r²SCAN gives Ni6Pt2CoCu5 [Cm] (remark: doubtful: the cell and its end members may not have kept one structure) a mixing enthalpy with respect to Cm Cu5Co3Ni6 and Cm Cu5Pt3Ni6 of 9.808 meV per atom.